{"compound": "rhombohedral Cd5Te4Cl2", "space_group": "R3m", "method": "G0W0 with spin-orbit coupling", "theoretical E_gap [eV]": 1.66}